compound & symmetry & system & method & result \\
\hline
Mg₄NiCu & P4/mcc, no. 124 & (101) slab, slab thickness = 4.0 Å & DFT-r2SCAN & work function 3.5 eV \\
HgZn₂S₃ & Fdd2, no. 43 & - & DFT-PBEsol & transverse acoustic velocity vT in polycrystalline form 2.200 km/s; θD from elastic constants 266.0 K \\
RbBaBr₃ & Pmmn, no. 59 & (100) slab, slab thickness = 4.9 Å & DFT-PBEsol & E_surf 0.2 J m-2 \\
epsilon-gallium selenide & - & gallium-site iridium (site 1 of 2), site fraction 1/16 & DFT-PBEsol & maximum spin magnetic moment on a single atom 0.023 μB \\